Relaxed structures from a DFT study of N on O's site next to a vacancy of In in InGaZnO4 (P2/m); Ga and Zn ordered in rows

They can include metastable forms, forms that only their symmetry keeps from distorting, and reference structures, such as a clean host or a free molecule. Many lattices were held, and may come from another functional. Learned potentials proposed many of the starting structures, and made any amorphous part.

A supercell with the defect (12 Ga, 11 In, 1 N, 47 O and 12 Zn atoms, charge +1, net moment 1 μB), relaxed in r2SCAN:
83
Lattice="1.6403 4.7527 -8.5799 1.5974 -6.6892 -8.6074 -9.9304 5.6838 -0.0275" pbc="T T T"
Ga -1.762 0.885 -17.123
O -0.112 -0.048 -16.921
O -5.006 2.766 -16.896
O -1.77 0.883 -15.017
O -6.642 3.783 -14.973
Ga -5.032 2.839 -14.827
Zn -0.068 -0.077 -14.612
O 1.322 -2.968 -12.842
O -3.33 -0.087 -12.745
O -5.011 3.1 -12.747
O -0.008 -0.012 -12.634
O -1.694 2.815 -12.574
N -5.87 4.08 -12.255
In -5.037 0.9 -11.759
In 0.071 -1.941 -11.565
In -1.695 0.887 -11.596
In -3.35 -1.919 -11.447
In 1.525 0.894 -11.448
In -3.207 3.774 -11.314
O -5.272 4.593 -11.124
O -6.582 7.405 -10.807
O -6.65 1.735 -10.713
O 0.011 -3.887 -10.588
O -1.659 -1.001 -10.557
O -3.43 1.752 -10.635
O -5.059 -0.963 -10.484
O -1.481 4.785 -10.472
O 1.491 -0.902 -10.369
O -0.06 1.926 -10.428
Ga -6.637 1.879 -8.937
O -3.374 3.869 -8.896
Zn -6.616 7.547 -8.805
Zn -0.052 -3.854 -8.668
Ga -5.044 -0.974 -8.563
Zn -1.695 -1.008 -8.58
Zn -3.404 1.879 -8.622
Ga -1.721 4.747 -8.552
Ga 1.594 -0.997 -8.507
Ga -0.051 1.882 -8.494
O -3.437 -1.977 -8.419
Zn -5.048 4.683 -8.449
O -8.163 0.984 -8.284
O -6.701 3.634 -8.283
O -0.081 3.794 -8.274
O -8.294 6.623 -8.336
O -0.008 -1.971 -8.151
O -5.163 0.941 -8.24
O -1.698 0.95 -8.235
O -4.991 6.624 -8.242
O -5.049 -1.012 -6.466
O -0.063 1.821 -6.463
O -1.908 4.687 -6.545
Ga -8.267 0.873 -6.383
O -3.329 1.983 -6.374
O -8.332 4.662 -6.438
O -1.652 -0.983 -6.285
O -4.908 4.715 -6.349
O 0.067 -3.902 -6.184
Ga -0.016 -1.972 -6.091
Ga -1.689 0.933 -6.137
Zn -0.073 3.806 -6.096
Zn -8.26 6.634 -6.118
Ga -4.956 6.638 -6.058
O -6.535 7.679 -6.11
Zn -3.37 -1.943 -5.969
Zn -5.003 0.9 -5.978
Zn -6.662 3.73 -6.005
Ga -3.349 3.778 -5.84
O -6.838 1.735 -5.627
O -1.674 0.924 -4.22
O -8.238 6.588 -4.158
O 0.004 -2.004 -4.148
O -4.799 0.854 -3.981
O -3.357 3.803 -4.008
O -6.522 3.923 -4.036
In -6.494 1.927 -3.283
In 0.039 1.954 -3.193
In -1.622 -0.963 -3.112
In -8.267 4.726 -3.091
In -3.229 1.897 -2.966
O 0.011 -0.017 -2.073
O -4.992 2.771 -1.88
Zn -0.015 -0.018 -0.13

A supercell with the defect (12 Ga, 11 In, 1 N, 47 O and 12 Zn atoms, charge +1, net moment 1 μB), relaxed in HSE06:
83
Lattice="1.6403 4.7527 -8.5799 1.5974 -6.6892 -8.6074 -9.9304 5.6838 -0.0275" pbc="T T T"
Ga -1.763 0.884 -17.136
O -0.122 -0.051 -16.931
O -5.001 2.77 -16.904
O -1.776 0.878 -15.009
O -6.632 3.785 -14.972
Ga -5.028 2.836 -14.834
Zn -0.069 -0.073 -14.602
O 1.305 -2.978 -12.831
O -3.343 -0.076 -12.739
O -5.009 3.088 -12.745
O -0.008 -0.005 -12.619
O -1.688 2.817 -12.566
N -5.844 4.064 -12.27
In -5.039 0.89 -11.726
In 0.069 -1.937 -11.565
In -1.698 0.889 -11.598
In -3.35 -1.919 -11.467
In 1.511 0.904 -11.43
In -3.197 3.776 -11.323
O -5.252 4.588 -11.162
O -6.587 7.399 -10.819
O -6.657 1.708 -10.693
O 0.002 -3.883 -10.594
O -1.669 -1 -10.574
O -3.426 1.761 -10.645
O -5.051 -0.977 -10.488
O -1.487 4.787 -10.479
O 1.469 -0.892 -10.367
O -0.068 1.931 -10.428
Ga -6.641 1.875 -8.927
O -3.365 3.869 -8.887
Zn -6.616 7.542 -8.804
Zn -0.057 -3.849 -8.672
Ga -5.043 -0.982 -8.57
Zn -1.697 -1.007 -8.592
Zn -3.398 1.877 -8.626
Ga -1.721 4.748 -8.557
Ga 1.586 -0.997 -8.513
Ga -0.057 1.882 -8.493
O -3.441 -1.984 -8.415
Zn -5.04 4.683 -8.433
O -5.161 0.932 -8.256
O -8.166 0.985 -8.278
O -6.706 3.635 -8.296
O -0.088 3.791 -8.281
O -8.306 6.619 -8.345
O -4.979 6.626 -8.259
O -1.692 0.95 -8.234
O -0.008 -1.966 -8.15
O -5.055 -1.015 -6.464
O -0.067 1.82 -6.461
O -1.904 4.689 -6.54
Ga -8.267 0.872 -6.383
O -3.32 1.986 -6.363
O -8.338 4.661 -6.435
O -1.644 -0.977 -6.274
O -4.902 4.724 -6.338
O 0.074 -3.898 -6.179
Ga -0.015 -1.969 -6.084
Ga -1.683 0.934 -6.127
Zn -0.07 3.805 -6.086
Zn -8.264 6.633 -6.106
O -6.531 7.678 -6.138
Zn -3.368 -1.943 -5.967
Zn -5.002 0.897 -5.969
Zn -6.667 3.732 -6
Ga -4.955 6.647 -6.046
Ga -3.34 3.781 -5.841
O -6.841 1.733 -5.637
O -1.671 0.924 -4.212
O -0.001 -2.001 -4.141
O -8.234 6.595 -4.142
O -4.799 0.867 -3.972
O -3.359 3.802 -4.015
O -6.531 3.918 -4.028
In -6.489 1.933 -3.278
In 0.037 1.955 -3.185
In -1.624 -0.96 -3.11
In -8.271 4.725 -3.095
In -3.227 1.901 -2.971
O 0.012 -0.023 -2.082
O -4.986 2.782 -1.892
Zn -0.014 -0.021 -0.136

A supercell with the defect (12 Ga, 11 In, 1 N, 47 O and 12 Zn atoms, charge +1, net moment 1 μB), relaxed in PBEsol:
83
Lattice="1.6403 4.7527 -8.5799 1.5974 -6.6892 -8.6074 -9.9304 5.6838 -0.0275" pbc="T T T"
Ga -1.76 0.885 -17.125
O -0.108 -0.046 -16.913
O -5.005 2.76 -16.901
O -1.767 0.886 -15.014
O -6.646 3.776 -14.993
Ga -5.032 2.833 -14.837
Zn -0.067 -0.076 -14.611
O 1.323 -2.969 -12.842
O -5.018 3.098 -12.76
O -3.33 -0.086 -12.741
O -0.007 -0.012 -12.635
O -1.695 2.817 -12.574
N -5.863 4.084 -12.293
In -5.038 0.896 -11.753
In 0.07 -1.939 -11.567
In -1.696 0.889 -11.595
In -3.35 -1.919 -11.447
In 1.522 0.898 -11.443
In -3.21 3.777 -11.312
O -5.288 4.593 -11.159
O -6.581 7.408 -10.802
O -6.652 1.744 -10.713
O 0.01 -3.884 -10.587
O -1.658 -1 -10.555
O -3.431 1.754 -10.631
O -5.059 -0.964 -10.485
O -1.482 4.788 -10.472
O 1.494 -0.903 -10.373
O -0.065 1.929 -10.427
Ga -6.636 1.876 -8.936
O -3.376 3.868 -8.904
Zn -6.615 7.541 -8.804
Zn -0.047 -3.855 -8.668
Ga -5.042 -0.978 -8.565
Zn -1.694 -1.008 -8.58
Zn -3.403 1.88 -8.62
Ga -1.723 4.749 -8.553
Ga 1.592 -0.996 -8.512
Ga -0.053 1.881 -8.494
O -3.432 -1.977 -8.418
Zn -5.04 4.679 -8.428
O -8.166 0.985 -8.281
O -6.696 3.636 -8.283
O -0.083 3.795 -8.267
O -8.292 6.624 -8.333
O -5.159 0.94 -8.236
O -1.701 0.947 -8.231
O -4.99 6.622 -8.238
O -0.01 -1.974 -8.15
O -5.047 -1.014 -6.469
O -0.061 1.819 -6.462
O -1.908 4.689 -6.542
Ga -8.264 0.868 -6.373
O -3.332 1.983 -6.38
O -8.331 4.664 -6.442
O -1.654 -0.987 -6.286
O -4.911 4.714 -6.344
O 0.068 -3.906 -6.175
Ga -0.014 -1.975 -6.089
Ga -1.688 0.931 -6.134
Zn -0.079 3.803 -6.095
Zn -8.262 6.631 -6.114
Ga -4.955 6.643 -6.054
O -6.54 7.673 -6.109
Zn -3.37 -1.942 -5.965
Zn -5.006 0.9 -5.982
Zn -6.667 3.729 -6.007
Ga -3.348 3.776 -5.837
O -6.832 1.741 -5.631
O -1.675 0.923 -4.218
O -8.242 6.587 -4.155
O 0.005 -2.004 -4.144
O -4.799 0.855 -3.988
O -3.356 3.806 -4.007
O -6.526 3.926 -4.039
In -6.494 1.931 -3.287
In 0.038 1.953 -3.189
In -1.623 -0.963 -3.11
In -8.27 4.725 -3.083
In -3.23 1.899 -2.968
O 0.008 -0.014 -2.066
O -4.989 2.772 -1.882
Zn -0.015 -0.018 -0.123

A supercell with the defect (12 Ga, 11 In, 1 N, 47 O and 12 Zn atoms, charge +1, net moment 1 μB), relaxed in RPBE:
83
Lattice="1.6403 4.7527 -8.5799 1.5974 -6.6892 -8.6074 -9.9304 5.6838 -0.0275" pbc="T T T"
Ga -1.765 0.883 -17.121
O -0.107 -0.048 -16.911
O -5.016 2.761 -16.897
O -1.769 0.884 -15.015
O -6.656 3.775 -14.964
Ga -5.039 2.843 -14.814
Zn -0.068 -0.087 -14.617
O 1.387 -2.931 -12.822
O -3.314 -0.099 -12.74
O -5.034 3.137 -12.73
O -0.01 -0.023 -12.642
O -1.704 2.815 -12.569
N -5.91 4.107 -12.232
In -5.037 0.907 -11.788
In 0.083 -1.943 -11.56
In -1.689 0.886 -11.586
In 1.546 0.875 -11.483
In -3.346 -1.917 -11.424
In -3.224 3.774 -11.302
O -5.317 4.609 -11.081
O -6.576 7.407 -10.813
O -6.645 1.784 -10.735
O 0.02 -3.892 -10.586
O -3.441 1.74 -10.629
O -1.638 -1.005 -10.543
O -5.07 -0.948 -10.486
O -1.47 4.785 -10.472
O 1.562 -0.928 -10.397
O -0.042 1.917 -10.44
Ga -6.64 1.874 -8.955
O -3.384 3.872 -8.919
Zn -6.622 7.554 -8.822
Zn -0.041 -3.869 -8.663
Ga -5.052 -0.973 -8.565
Zn -1.695 -1.011 -8.567
Zn -3.418 1.881 -8.616
Ga -1.725 4.743 -8.556
Ga 1.599 -1.001 -8.528
Ga -0.05 1.881 -8.506
Zn -5.07 4.689 -8.499
O -3.44 -1.975 -8.433
O -8.162 0.979 -8.275
O -6.702 3.622 -8.274
O -0.08 3.793 -8.278
O -8.29 6.621 -8.338
O -0.002 -1.979 -8.161
O -5.175 0.942 -8.222
O -1.703 0.953 -8.247
O -5.005 6.626 -8.243
O -5.05 -1.016 -6.457
O -0.063 1.822 -6.456
O -1.911 4.675 -6.543
Ga -8.268 0.864 -6.355
O -3.34 1.982 -6.383
O -8.328 4.664 -6.436
O -4.914 4.711 -6.366
O -1.655 -0.99 -6.288
O 0.068 -3.91 -6.148
Ga -0.008 -1.974 -6.091
Ga -1.693 0.933 -6.139
Zn -0.088 3.804 -6.089
Zn -8.256 6.634 -6.129
Ga -4.956 6.632 -6.056
O -6.536 7.685 -6.064
Zn -3.374 -1.945 -5.959
Zn -5.013 0.904 -5.983
Zn -6.657 3.721 -6.021
Ga -3.363 3.776 -5.837
O -6.844 1.734 -5.6
O -1.677 0.928 -4.224
O -8.245 6.584 -4.167
O 0.012 -2.008 -4.149
O -4.799 0.837 -3.983
O -3.348 3.807 -4.003
O -6.506 3.934 -4.044
In -6.496 1.924 -3.29
In 0.043 1.958 -3.201
In -1.619 -0.968 -3.116
In -8.262 4.724 -3.092
In -3.23 1.897 -2.965
O 0.014 -0.007 -2.075
O -4.992 2.759 -1.878
Zn -0.021 -0.012 -0.131
